formula & space group & functional & result \\
\hline
Er2Ti2O7 & Fd-3m & r2SCAN meta-GGA & average vibrational frequency of the erbium atoms 106 1/cm; average vibrational frequency of the titanium atoms 279 1/cm; average vibrational frequency of the oxygen atoms 426 1/cm \\
Mg$_2$SnF$_6$ & P-31m & r2SCAN meta-GGA & average vibrational frequency of the magnesium atoms 350 1/cm; average vibrational frequency of the tin atoms 96 1/cm; average vibrational frequency of the fluorine atoms 264 1/cm \\
Sc$_3$Se$_2$S$_2$ & C2/m & r2SCAN meta-GGA & average vibrational frequency of the scandium atoms 198 1/cm; average vibrational frequency of the selenium atoms 150 1/cm; average vibrational frequency of the sulfur atoms 252 1/cm \\
Cs2NaCo(CN)6 & P21/c & r2SCAN meta-GGA & average vibrational frequency of the cesium atoms 45 1/cm; average vibrational frequency of the sodium atoms 183 1/cm; average vibrational frequency of the cobalt atoms 341 1/cm; average vibrational frequency of the carbon atoms 732 1/cm; average vibrational frequency of the nitrogen atoms 503 1/cm \\
AgHf$_2$(PO$_4$)$_3$ & R-3c & r2SCAN meta-GGA & average vibrational frequency of the silver atoms 51 1/cm; average vibrational frequency of the hafnium atoms 163 1/cm; average vibrational frequency of the phosphorus atoms 660 1/cm; average vibrational frequency of the oxygen atoms 504 1/cm \\
MgTaNbO6 & P21212 & r2SCAN meta-GGA & average vibrational frequency of the magnesium atoms 303 1/cm; average vibrational frequency of the tantalum atoms 179 1/cm; average vibrational frequency of the niobium atoms 257 1/cm; average vibrational frequency of the oxygen atoms 465 1/cm \\
Ti$_4$TaN$_4$ & I4/m & r2SCAN meta-GGA & average vibrational frequency of the titanium atoms 268 1/cm; average vibrational frequency of the tantalum atoms 146 1/cm; average vibrational frequency of the nitrogen atoms 547 1/cm \\
SrCa(CO$_3$)$_2$ & Pmc2$_1$ & r2SCAN meta-GGA & average vibrational frequency of the strontium atoms 136 1/cm; average vibrational frequency of the calcium atoms 211 1/cm; average vibrational frequency of the carbon atoms 1010 1/cm; average vibrational frequency of the oxygen atoms 495 1/cm \\
YTiSi$_2$O$_7$ & C2 & r²SCAN+U & average vibrational frequency of the yttrium atoms 186 1/cm; average vibrational frequency of the titanium atoms 283 1/cm; average vibrational frequency of the silicon atoms 587 1/cm; average vibrational frequency of the oxygen atoms 498 1/cm \\
FeAs$_4$ & C2/m & r2SCAN meta-GGA & average vibrational frequency of the iron atoms 262 1/cm; average vibrational frequency of the arsenic atoms 193 1/cm \\
Mg$_7$NiO$_8$ & P4/mmm & r²SCAN+U & average vibrational frequency of the magnesium atoms 351 1/cm; average vibrational frequency of the nickel atoms 232 1/cm; average vibrational frequency of the oxygen atoms 448 1/cm \\
Cu$_2$Al$_2$Te$_3$Se & C2 & r²SCAN+rVV10 & average vibrational frequency of the copper atoms 123 1/cm; average vibrational frequency of the aluminum atoms 289 1/cm; average vibrational frequency of the tellurium atoms 119 1/cm; average vibrational frequency of the selenium atoms 155 1/cm \\
MgZnPtO$_4$ & Imma & r2SCAN meta-GGA & average vibrational frequency of the magnesium atoms 354 1/cm; average vibrational frequency of the zinc atoms 179 1/cm; average vibrational frequency of the platinum atoms 203 1/cm; average vibrational frequency of the oxygen atoms 494 1/cm \\
Ni2Ge & Pnma & r2SCAN meta-GGA & average vibrational frequency of the nickel atoms 178 1/cm; average vibrational frequency of the germanium atoms 189 1/cm \\
SrCuCrS$_3$ & Cmcm & r2SCAN meta-GGA & mean phonon frequency 194 1/cm; Debye temperature from the mean lattice vibrational frequency 372 K; max. phononic bandgap width 0 1/cm; vibrational zero-point energy 36.0 meV atom⁻¹; isochoric specific heat capacity (298 K) 0.460 J/(g K) \\
Ba$_4$PdO$_6$ & R-3c & r2SCAN meta-GGA & average vibrational frequency of the barium atoms 105 1/cm; average vibrational frequency of the palladium atoms 233 1/cm; average vibrational frequency of the oxygen atoms 339 1/cm \\
TiTaVO$_6$ & P4$_2$nm & r²SCAN+U & average vibrational frequency of the titanium atoms 282 1/cm; average vibrational frequency of the tantalum atoms 153 1/cm; average vibrational frequency of the vanadium atoms 286 1/cm; average vibrational frequency of the oxygen atoms 439 1/cm \\
NaAlGe & P4/nmm & r2SCAN meta-GGA & average vibrational frequency of the sodium atoms 141 1/cm; average vibrational frequency of the aluminum atoms 254 1/cm; average vibrational frequency of the germanium atoms 145 1/cm \\
Co2PtS4 & Fd-3m & r2SCAN meta-GGA & average vibrational frequency of the cobalt atoms 228 1/cm; average vibrational frequency of the platinum atoms 104 1/cm; average vibrational frequency of the sulfur atoms 301 1/cm \\
La$_3$In$_5$O$_{12}$ & Ia-3d & r2SCAN meta-GGA & average vibrational frequency of the lanthanum atoms 130 1/cm; average vibrational frequency of the indium atoms 171 1/cm; average vibrational frequency of the oxygen atoms 392 1/cm \\
Ca2GaMoO6 & P21/c & r²SCAN+U & average vibrational frequency of the calcium atoms 211 1/cm; average vibrational frequency of the gallium atoms 226 1/cm; average vibrational frequency of the molybdenum atoms 264 1/cm; average vibrational frequency of the oxygen atoms 419 1/cm \\
Ge$_4$TeSe$_3$ & R3m & r²SCAN+rVV10 & average vibrational frequency of the germanium atoms 119 1/cm; average vibrational frequency of the tellurium atoms 102 1/cm; average vibrational frequency of the selenium atoms 117 1/cm \\
AlSiO$_3$ & P-31m & r2SCAN meta-GGA & average vibrational frequency of the aluminum atoms 436 1/cm; average vibrational frequency of the silicon atoms 535 1/cm; average vibrational frequency of the oxygen atoms 543 1/cm \\
Mn$_6$Si$_2$B & P-62m & r2SCAN meta-GGA & average vibrational frequency of the manganese atoms 224 1/cm; average vibrational frequency of the silicon atoms 308 1/cm; average vibrational frequency of the boron atoms 449 1/cm \\